First-principles data

When an extra O atom in amorphous Ni60Nb40 (in one cell, at the highest saddle of the easiest endless path, with nearby atoms Ni 1.89, Nb 2.02, Nb 2.03, Ni 2.17, Nb 2.29, Nb 2.57 Å away, without zero-point energy) is calculated with PBEsol on rescaled r²SCAN geometries (remark: not checked against measurements; a most stable site has a host atom moved to another place, and a lower one may have been missed; an unconverged hop may be higher; for H in metallic glasses such barriers are mostly above the measured ones; a learned potential made the glass), the diffusion barrier is 1.80 eV.
When a single C atom inserted into amorphous WN (single supercell, highest saddle of the minimax percolating path, d(N) = 1.37 Å, d(W) = 2.01, 2.02, 2.32 Å, ZPE-uncorrected) is calculated with RPBE on rescaled r²SCAN geometries (remark: not checked against measurements; a most stable site has a host atom moved to another place, and a lower one may have been missed; a lower path may have been missed; for H in metallic glasses such barriers are mostly above the measured ones; a learned potential made the glass), the diffusion barrier is 3.20 eV.
When an extra F atom in amorphous TaN (in one cell, at the highest saddle of the easiest endless path, with nearby atoms Ta 2.10, Ta 2.10, Ta 2.20, Ta 2.32 Å away, without zero-point energy) is calculated with RPBE on rescaled r²SCAN geometries (remark: not checked against measurements; a most stable site has a host atom moved to another place, and a lower one may have been missed; an unconverged hop may be higher; for H in metallic glasses such barriers are mostly above the measured ones; a learned potential made the glass), the diffusion barrier is 3.04 eV.
When a single O atom inserted into amorphous Ta₄N₅ (single cell, highest saddle point on the lowest-barrier percolation path, Ta neighbors at 1.96, 1.96 and 2.07 Å, no ZPE correction) is calculated with RPBE on rescaled r²SCAN geometries (remark: not checked against measurements; a most stable site has a host atom moved to another place, and a lower one may have been missed; for H in metallic glasses such barriers are mostly above the measured ones; a learned potential made the glass), the diffusion barrier is 3.23 eV.
We ran r²SCAN on a single B atom inserted into amorphous TaN (single supercell, highest saddle of the minimax percolating path, d(N) = 1.39 Å, d(Ta) = 2.13, 2.33, 2.36 Å, ZPE-uncorrected) (remark: not checked against measurements; the glass itself settled at a site, which makes this unsure; a most stable site has a host atom moved to another place, and a lower one may have been missed; for H in metallic glasses such barriers are mostly above the measured ones; a learned potential made the glass) and found that its diffusion barrier is 3.54 eV.
When a single B atom inserted into amorphous Ta₃₆Si₁₄N₅₀ (in one cell, at the highest saddle of the easiest endless path, with nearby atoms N 1.54, N 1.57, Si 2.08, Ta 2.34, Ta 2.34, Ta 2.79 Å away, without zero-point energy) is calculated with PBEsol on rescaled r²SCAN geometries (remark: not checked against measurements; the glass itself settled at a site, which makes this unsure; the glass itself settled at a saddle, which makes this unsure; a most stable site has a host atom moved to another place, and a lower one may have been missed; for H in metallic glasses such barriers are mostly above the measured ones; a learned potential made the glass), the diffusion barrier is 2.90 eV.
We ran r²SCAN on a single N atom inserted into amorphous Ti₃₅Si₂₂N₄₃ (mean over sampled cells, zero-point vibrations neglected) (remark: not checked against measurements; a most stable site has a host atom moved to another place, and a lower one may have been missed; exchange with the host's own atoms wasn't searched, and may be easier; for H in metallic glasses such barriers are mostly above the measured ones; a learned potential made the glass) and found that its diffusion barrier is 2.53 eV.
We ran r²SCAN on a single He atom inserted into amorphous Ti₃₇Al₂₇C₃₆ (mean over sampled cells, zero-point vibrations neglected) (remark: not checked against measurements; a site's energy may be too low, if the glass itself settled; a cell of the glass isn't fully settled; the settled glass's own saddles weren't calculated, which makes the barrier unsure; a most stable site has a host atom moved to another place, and a lower one may have been missed; for H in metallic glasses such barriers are mostly above the measured ones; a learned potential made the glass) and found that its diffusion barrier is 1.42 eV.
When a single C atom inserted into amorphous Ta₄N (in one cell, at the highest saddle of the easiest endless path, with nearby atoms Ta 2.03, Ta 2.04, Ta 2.25, Ta 2.26, Ta 2.28 Å away, without zero-point energy) is calculated with RPBE on rescaled r²SCAN geometries (remark: not checked against measurements; the glass itself settled at a site, which makes this unsure; for H in metallic glasses such barriers are mostly above the measured ones; a learned potential made the glass), the diffusion barrier is 2.21 eV.
When a single Cl atom inserted into amorphous Ta₅₀C₂₅N₂₅ (in one cell, at the highest saddle of the easiest endless path, with nearby atoms Ta 2.44, Ta 2.48, C 2.49, Ta 2.51, Ta 2.62, N 2.70, C 2.76, N 2.77, C 2.79, Ta 2.83, Ta 3.00 Å away, without zero-point energy) is calculated with RPBE on rescaled r²SCAN geometries (remark: not checked against measurements; a site's energy may be too low, if the glass itself settled; a most stable site has a host atom moved to another place, and a lower one may have been missed; for H in metallic glasses such barriers are mostly above the measured ones; a learned potential made the glass), the diffusion barrier is 5.06 eV.
When an extra C atom in amorphous Ti47N33O20 (in one cell, at the highest saddle of the easiest endless path, with nearby atoms N 1.83, Ti 1.95, Ti 1.96, Ti 2.11, Ti 2.13 Å away, without zero-point energy) is calculated with RPBE on rescaled r²SCAN geometries (remark: not checked against measurements; a site's energy may be too low, if the glass itself settled; a most stable site has a host atom moved to another place, and a lower one may have been missed; an unconverged hop may be higher; the chain of hops may not join up in DFT; for H in metallic glasses such barriers are mostly above the measured ones; a learned potential made the glass), the diffusion barrier is 4.01 eV.
We ran RPBE on rescaled r²SCAN geometries on a single O atom inserted into amorphous NbN (mean over sampled cells, zero-point vibrations neglected) (remark: not checked against measurements; a most stable site has a host atom moved to another place, and a lower one may have been missed; a cell of the glass isn't fully settled; the settled glass's own saddles weren't calculated, which makes the barrier unsure; for H in metallic glasses such barriers are mostly above the measured ones; a learned potential made the glass) and found that its diffusion barrier is 2.53 eV.
We ran r²SCAN on an extra C atom in amorphous TiSi (in one cell, at the highest saddle of the easiest endless path, with nearby atoms Si 1.89, Ti 1.99, Ti 2.00, Ti 2.08 Å away, without zero-point energy) (remark: not checked against measurements; a site's energy may be too low, if the glass itself settled; a most stable site has a host atom moved to another place, and a lower one may have been missed; for H in metallic glasses such barriers are mostly above the measured ones; a learned potential made the glass) and found that its diffusion barrier is 2.31 eV.
We ran PBEsol on rescaled r²SCAN geometries on a single B atom inserted into amorphous WN (mean over sampled cells, zero-point vibrations neglected) (remark: not checked against measurements; a most stable site has a host atom moved to another place, and a lower one may have been missed; one hop may have a higher saddle; an unconverged hop may be higher; for H in metallic glasses such barriers are mostly above the measured ones; a learned potential made the glass) and found that its diffusion barrier is 3.07 eV.